DFT results

According to r2SCAN meta-GGA, α-silver metavanadate has an incompressibility of 42 GPa.